DFT results

Calculations on ScGeNbO$_6$ in No. 60 with r2SCAN meta-GGA yield a volume of 10.8 Å³ per atom. Calculations on Co3Ni3P2S in P-62m with r2SCAN meta-GGA yield a shear modulus of 47 GPa and a Young's modulus of 131 GPa. With r2SCAN meta-GGA, we obtain for CoZnB in No. 11 a volume of 10.0 Å³ per atom. Calculations on YSi2N3 in P21/c with r2SCAN meta-GGA yield a formation energy of -1.38 eV per atom. With r2SCAN meta-GGA, we obtain for Hf$_2$ZrTaFe$_8$(10$\bar{1}$0) in No. 156 a surface energy of 2.55 J/m². With r2SCAN meta-GGA, we obtain for Ba$_2$Mg(NH$_2$)$_6$ in No. 148 a bulk modulus of 16 GPa. With r2SCAN meta-GGA, we obtain for Co$_4$Ni$_3$Pd in No. 123 a net magnetic moment of 1.27 μB per atom. With HSE06 hybrid DFT, we obtain for SrMn$_2$As$_2$ in No. 139 a calculated band gap of 1.04 eV. With r²SCAN+rVV10, we obtain for Hf$_2$WO$_7$ in No. 129 a volume of 14.7 Å³ per atom. With DFT (PBEsol), we obtain for VCo$_3$Pd$_2$(10$\bar{1}$) in No. 12 a work function of 4.92 eV. With r²SCAN+U, we obtain for cobalt titanate in No. 161 a net magnetic moment of 0.00 μB per atom. With r2SCAN meta-GGA, we obtain for La$_2$YRhO$_6$ in No. 124 a net magnetic moment of 0.00 μB per atom. Calculations on Re$_3$Tc$_5$OsGe in No. 6 with a learned potential, Reuss's bound at 300 K, on a structure that the potential relaxed and DFT didn't yield a Reuss bulk modulus at 300 K by a learned potential of 318.0 GPa. With r²SCAN+DMFT at 600 K with a fixed double counting, we obtain for CoNi8 in I4/mmm (double counting: fixed, bands: r2scan, kelvin: 600) a magnetic ions' share of the states at the poorer edge of the gap by DMFT, taken as 0 if there is no gap or a wide band sets it of 0.00 % and a mean lasting moment of the Co atoms by DMFT of 1.07 μB. Calculations on Th$_3$SeS$_2$ in No. 164 with r2SCAN meta-GGA yield a density of 9.54 g/cm³, an energy above competing phases of -1 meV/atom, a cohesive energy of 6.31 eV/atom and a states at Fermi level of 0.70 per eV per atom. With r2SCAN meta-GGA, we obtain for BaSrTbBiO$_6$ in No. 216 a formation energy of -2.62 eV per atom. With r2SCAN meta-GGA, we obtain for Zn$_3$Be$_2$O$_5$ in No. 33 a volume of 9.5 Å³ per atom. With PBEsol+DMFT at 600 K with a fixed double counting, paramagnetic, we obtain for Tl2ScTiTe4 in P2/m (double counting: fixed, kelvin: 600) a paramagnet's gap by DMFT of 0.0 eV, a mass enhancement by DMFT of 1.70, an electronic heat capacity coefficient γ by DMFT, per formula unit of 24.1 mJ/(mol K²), a paramagnet's largest lasting local moment along one axis by DMFT of 0.80 μB and a largest instantaneous local moment along one axis by DMFT of 1.65 μB. Calculations on lutetium cobaltite in No. 185 with r²SCAN+U yield a bulk modulus of 169 GPa. Calculations on Sr$_2$GaOsO$_6$ in No. 148 with HSE06 hybrid DFT yield a formation energy of -2.09 eV per atom. Calculations on Ge$_3$MoO$_8$ in No. 12 with r2SCAN meta-GGA yield a density of 6.21 g/cm³, an energy above competing phases of 69 meV/atom and a cohesive energy of 5.15 eV/atom. Calculations on Ta$_4$B$_3$ in No. 47 with r2SCAN meta-GGA yield a density of 14.72 g/cm³, an energy above competing phases of 29 meV/atom, a cohesive energy of 7.95 eV/atom and a states at Fermi level of 0.20 per eV per atom. Calculations on Ta$_2$NbO$_8$ in No. 35 with r2SCAN meta-GGA (remark: the magnetic order is undecided) yield a net magnetic moment of 0.09 μB per atom. With r²SCAN+rVV10, we obtain for ZrTaV2Se6 in R3 a largest atomic moment of 2.12 μB, a magnetisation of 0.00 T, a size of the spin polarisation at Fermi level of 0.00 % and a lead of parallel spins over the best other order of -10 meV per magnetic atom. Calculations on Ag2Be2SnS5 in P21 with r²SCAN+rVV10 yield a density of 4.40 g/cm³, an energy above competing phases of 49 meV/atom and a cohesive energy of 3.94 eV/atom. Calculations on K$_4$CuSb$_3$ in No. 24 with r2SCAN meta-GGA yield a formation energy of -0.46 eV per atom. Calculations on trigonal SbSiTe4 in #143 with r²SCAN+rVV10 yield a volume of 32.4 Å³ per atom. With r²SCAN+rVV10, we obtain for RuIrO$_5$ in No. 14 a largest atomic moment of 0.84 μB, a magnetisation of 0.00 T, a size of the spin polarisation at Fermi level of 0.00 % and a lead of parallel spins over the best other order of -75 meV per magnetic atom. With HSE06 hybrid DFT, we obtain for O3-sodium cobalt oxide a calculated band gap of 4.10 eV. With r²SCAN+U, we obtain for Ba$_2$VO$_4$ in No. 14 a density of 5.33 g/cm³ and an energy above competing phases of -8 meV/atom. Calculations on Ca$_2$TiTcO$_6$(012) in No. 14 with r2SCAN meta-GGA yield a surface energy of 1.62 J/m². With r2SCAN meta-GGA, we obtain for Sr$_3$Tc$_4$O$_{12}$ in No. 229 a density of 5.90 g/cm³, an energy above competing phases of 34 meV/atom, a cohesive energy of 5.62 eV/atom and a states at Fermi level of 0.44 per eV per atom.